DFT (r2SCAN) run on low-density a-InGaZnO₄ model with ρ = 4.75 g·cm⁻³, In atom (bonded to 6 O at 2.08 to 2.31 Å), defect-free, quenched sample 7 (remark: such values missed their lab check, which had only other elements; a learned potential made the glass) finished: quadrupole coupling C_Q of ¹¹⁵In = 144 MHz, field-gradient asymmetry η = 0.77
DFT (r2SCAN) run on alpha-quartz SiO2 [P3221], F on O's site next to interstitial F, charge 0, C1 symmetry, local vibrational mode: the 2nd highest of 2, in a phonon gap (remark: may lie within the host's longitudinal optical band) finished: share of the mode's kinetic energy (on a Si 1.59 Å from the defect's F) = 0.36, share of the mode's kinetic energy (on the defect's F with the longer distance to its nearest Si) = 0.36, share of the mode's kinetic energy (on the defect's F with the shorter distance to its nearest Si) = 0.10, share of the mode's kinetic energy (on a Si 1.58 Å from the defect's F) = 0.05, angle of the motion from the c axis (for the defect's F with the longer distance to its nearest Si) = 52 degrees